First-principles data

the gas-phase dissociative electron attachment e⁻ + AsF2Br → AsFBr⁻ + F by r2SCAN-D4//ωB97X-D3(BJ) (remark: not checked against measurements; a ground state's spin is unsure) -> thermochemical threshold energy at 0 K 3.27 eV
the gas-phase ion-pair formation e⁻ + Co(CO)(NO)(SMe2) → Co(NO)(SMe2)⁻ + CO⁺ + e⁻ by ωB97M-V//ωB97X-D3(BJ) (remark: not checked against measurements; spin-contaminated) -> thermochemical threshold energy at 0 K 15.45 eV
Mn–H bond cleavage on electron attachment to gas-phase MnH giving H⁻ and neutral Mn by r2SCAN-D4//ωB97X-D3(BJ) (remark: not checked against measurements; a ground state's spin is unsure) -> thermochemical threshold energy at 0 K 1.35 eV
gas-phase dissociative electron attachment e⁻ + InCl2(NHtBu) → InCl(NHtBu) + Cl⁻ by PBE0-D3(BJ)//ωB97X-D3(BJ) (remark: not checked against measurements) -> thermochemical threshold energy at 0 K 0.26 eV
dissociative electron capture by gaseous CF3SO3H to give CF2SO2OH + F⁻, parent molecule: trifluoromethanesulfonic acid by B2GP-PLYP-D3(BJ)//ωB97X-D3(BJ) (remark: not checked against measurements) -> thermochemical threshold energy at 0 K 1.77 eV
SiClBr2 + Cl⁺ + 2e⁻ channel in the electron ionization of gas-phase SiCl2Br2 by r2SCAN-D4//ωB97X-D3(BJ) (remark: not checked against measurements) -> thermochemical threshold energy at 0 K 17.44 eV
gas-phase ion-pair formation e⁻ + SiH3Me → SiH2Me⁺ + H⁻ + e⁻ by ωB97M-V//ωB97X-D3(BJ) (remark: not checked against measurements) -> thermochemical threshold energy at 0 K 10.40 eV
dipolar dissociation (DD) channel e⁻ + Sn(OH)2 → [OH]⁻ + [Sn(OH)]⁺ + e⁻ (gas phase) by PBE0-D3(BJ)//ωB97X-D3(BJ) (remark: not checked against measurements) -> thermochemical threshold energy at 0 K 9.15 eV
gas-phase dissociative ionization e⁻ + Ni(PMe3) → Ni⁺ + PMe3 + 2 e⁻ by PBE0-D3(BJ)//ωB97X-D3(BJ) (remark: not checked against measurements; a ground state's spin is unsure) -> thermochemical threshold energy at 0 K 8.89 eV
gas-phase dissociative ionization e⁻ + SiF4(NHMe2) → SiF4⁺ + HNMe2 + 2 e⁻ by PBE0-D3(BJ)//ωB97X-D3(BJ) (remark: not checked against measurements) -> thermochemical threshold energy at 0 K 15.48 eV
PtI(g) + e⁻ → Pt⁻(g) + I(g) by r2SCAN-D4//ωB97X-D3(BJ) (remark: not checked against measurements; includes a large, rough spin-orbit shift) -> thermochemical threshold energy at 0 K 0.52 eV
OH⁻ + PdO fragmentation channel in DEA to gaseous PdO(OH) by PBE0-D3(BJ)//ωB97X-D3(BJ) (remark: not checked against measurements) -> thermochemical threshold energy at 0 K 1.17 eV
dissociative electron ionisation of an isolated MoCl4Br molecule into MoCl3Br⁺, atomic chlorine and 2 outgoing electrons by r2SCAN-D4//ωB97X-D3(BJ) (remark: not checked against measurements) -> thermochemical threshold energy at 0 K 10.57 eV
gas-phase ion-pair formation e⁻ + Sn(OMe)3 → Sn(OMe)2⁻ + OCH3⁺ (rearranged) + e⁻ by r2SCAN-D4//ωB97X-D3(BJ) (remark: not checked against measurements) -> thermochemical threshold energy at 0 K 7.91 eV
the gas-phase dissociative electron attachment e⁻ + SiH3(OAc) → SiH2(OAc) + H⁻ by PBE0-D3(BJ)//ωB97X-D3(BJ) (remark: not checked against measurements) -> thermochemical threshold energy at 0 K 3.18 eV
Cl⁻ + MgH⁺ ion-pair channel of gas-phase MgHCl under electron impact by PBE0-D3(BJ)//ωB97X-D3(BJ) (remark: not checked against measurements) -> thermochemical threshold energy at 0 K 8.29 eV